adsorbed CF₂C(O)CC(CF₂)O → adsorbed CF₂C(O)CC(CF)O + adsorbed F on η2-CuAl(001) with Al/Cu termination, lattice axes labelled so that b < c < a by RPBE//rev-vdW-DF2 (remark: the saddle has no imaginary mode on a rigid slab) => activation energy from the adsorbed reactant 0.41 eV
HF* dissociation to F* and H* on the Ir(100) surface by rev-vdW-DF2 (remark: this method missed its lab check) => activation energy from the adsorbed reactant 0.44 eV, energy of the activated complex relative to the reactant in the gas phase 0.25 eV
on Pt(111), the step SiH₃OC(CH₃)(CHC(CH₃)(O))(a) → acac(a) + SiH₃(a), acac: acetylacetonate by r2SCAN+rVV10//rev-vdW-DF2 (remark: the same calculation in rev-vdW-DF2 missed its lab check; a lower, chelated state may have been missed; the path may rise further; it probably has a faster way to split; only an estimate, as no saddle converged; further bonds break past the saddle) => activation energy from the adsorbed reactant 0.03 eV
the reaction SiH3Cl* → SiH2Cl* + H* on Si-terminated PtSi(011) (axes b < a < c) precovered with 5.1 F per nm², 1.58 nm² cell by RPBE//rev-vdW-DF2 (remark: the reactant is unbound in this method, so this means little; the top lies below the separated reactants or products) => activation energy from the adsorbed reactant 0.65 eV
reaction Rh(acac)(cod)* → Rh(CH3C(O)CHC(CH2)O)(cod)* + H* on Rh(211) precovered with 4.5 Si per nm², 1.78 nm² cell, acac: acetylacetonate, cod: 1,5-cyclooctadiene by rev-vdW-DF2 (remark: this method missed its lab check on clean surfaces' barriers) => activation energy from the adsorbed reactant 0.64 eV, energy of the activated complex relative to the reactant in the gas phase -2.55 eV
reaction CNH₂* → NH₂* + C* on Al/Cu-terminated θ-CuAl₂(101) by optB88-vdW//rev-vdW-DF2 (remark: the same calculation in rev-vdW-DF2 missed its lab check) => activation energy from the adsorbed reactant 0.69 eV
decomposition of IrCl(CO)₃* to IrCl(CO)₂* + CO* on CH₃-covered Al/Ir-terminated IrAl(110) at 5.9 CH₃/nm², 1.02 nm² cell by RPBE//rev-vdW-DF2 => activation energy from the adsorbed reactant 0.40 eV, energy of the activated complex relative to the reactant in the gas phase 0.12 eV, transition-state destabilisation relative to the clean surface, both energies referenced to the gas (positive = less stable) 1.55 eV
NH₂* → NH* + H* on Mo(321) precovered with 14.4 × 10¹⁴ NH cm⁻², 1.11 nm² cell by rev-vdW-DF2 (remark: this method missed its lab check on clean surfaces' barriers; the barrier may be too high, as the path starts above the reactants' lowest state; the layer rearranges into a higher form than its reference, and a lower one may exist; the search may have missed a lower arrangement of the layer) => activation energy from the adsorbed reactant 1.71 eV, reverse reaction barrier with respect to separately adsorbed products 1.61 eV, transition-state destabilisation relative to the clean surface, both energies referenced to the gas (positive = less stable) 1.09 eV
the reaction Al(C2H5)* → Al* + C2H5* on Al-terminated Ni2Al3(10-11) by r2SCAN+rVV10//rev-vdW-DF2 (remark: the same calculation in rev-vdW-DF2 missed its lab check; the barrier may be too low, as DFT didn't follow the whole path) => activation energy from the adsorbed reactant 0.79 eV
reaction Ti(cyclo[CCHCHCHCH])* → Ti* + cyclo[CCHCHCHCH]* on Si/Ti-terminated C54-TiSi2(131) (axes a < b < c) by rev-vdW-DF2 (remark: this method missed its lab check; DFT didn't follow the whole path) => activation energy from the adsorbed reactant 1.86 eV
the reaction Hf(NH)Cl2* → Hf(NH)Cl* + Cl* on Hf/N-terminated HfN(100) by rev-vdW-DF2 (remark: this method missed its lab check) => activation energy from the adsorbed reactant 0.49 eV
elementary step cyclo[CH(SiH₂)CHCHCHCH]_ads → Cp_ads + SiH₂_ads at the cobalt/silicon-terminated CoSi₂(110) surface by rev-vdW-DF2 (remark: this method missed its lab check) => activation energy from the adsorbed reactant 0.64 eV
the reaction SiH2I2* → SiHI2* + H* on Si-terminated NiSi2(111) precovered with 1.7 PF3 per nm², 1.15 nm² cell by optB88-vdW//rev-vdW-DF2 (remark: the same calculation in rev-vdW-DF2 missed its lab check on clean surfaces' barriers; an adsorbed state may be short-lived) => activation energy from the adsorbed reactant 0.67 eV, reverse reaction barrier with respect to separately adsorbed products 1.68 eV
the reaction Ru(cymene)(chd)* → Ru(chd)* + cymene* on Ru(10-15) precovered with 5.9 O per nm², 1.69 nm² cell, chd: 1,3-cyclohexadiene, cymene: p-cymene by RPBE//rev-vdW-DF2 (remark: the layer rearranges into a higher form than its reference, and a lower one may exist; an adsorbate's ring lies on the surface, and has nearly left its metal; an adsorbed state may be short-lived; it may split as it lands; the barrier may be far too high, as the path may not begin at the reactant's lowest pose; the search may have missed a lower arrangement of the layer; the path may rise further; only an estimate, as no saddle converged; the reactant is unbound in this method, so this means little) => activation energy from the adsorbed reactant 0.35 eV
reaction SiHCl₃* → SiCl₃* + H* on Si-terminated tetragonal WSi₂(112) precovered with 4.0 N(CH₃)₂ per nm², 1.24 nm² cell by r2SCAN+rVV10//rev-vdW-DF2 (remark: the same calculation in rev-vdW-DF2 missed its lab check on clean surfaces' barriers; the barrier may be too low, as DFT didn't follow the whole path) => activation energy from the adsorbed reactant 1.03 eV, energy of the activated complex relative to the reactant in the gas phase 0.64 eV
the reaction Ti(HN(CH3)2)(N(CH3)2)Cp(NH)* → Ti(N(CH3)2)Cp(NH)* + HN(CH3)2* on N/Ti-terminated TiN(100) by rev-vdW-DF2 (remark: this method missed its lab check) => activation energy from the adsorbed reactant 0.30 eV